Computed values

oxygen vacancy, low-density amorphous InGaZnO4, 4.75 g/cc, sample #5, 168 atoms
functional: HSE06 + transition-state theory with r2SCAN prefactors
remark: a learned potential made the glass; not checked against measurements; corrected for the glass's own relaxation
log10 D (cm²/s) at 100 °C, EF at the CBM, with trapping in charge state 0: -26.0
log10 D (cm²/s) at 200 °C, EF at the CBM, with trapping in charge state 0: -20.6
log10 D (cm²/s) at 300 °C, EF at the CBM, with trapping in charge state 0: -17.1
log10 D (cm²/s) at 400 °C, EF at the CBM, with trapping in charge state 0: -14.6

CH2CH(CH2)O* dissociation to CH2CHCH2* + O* at the (321) surface of molybdenum
functional: rev-vdW-DF2
remark: this method missed its lab check
Ea from the adsorbed reactant: 0.19 eV